DFT results

Calculations on UPt4Cd (F-43m) with HSE06 (remark: not the ground state) yield a computed Eg of 0.00 eV. With r²SCAN, we obtain for YZr2Rh4Zn (R-3m) an E_form of -0.80 eV/atom. Calculations on VWS3Se (P3m1) (at 6 gigapascals) with rVV10 yield a DOS near EF (about ±0.4 eV) of 0.306 states/eV per atom, a spin polarisation near the Fermi level of -28.13 % and a largest on-site spin moment of 0.711 μB. With PBEsol, we obtain for Cu2Sn2Te3 (P2_1/c) (at 2 gigapascals) a cell parameter a of 6.481 Å, a lattice constant b of 8.682 Å, a cell length c of 6.903 Å, a theoretical density of 7.652 g/cc, an average distance from each atom to its closest neighbor of 2.682 Å and a shortest Cu–X distance (X in the first shell) of 2.611 Å.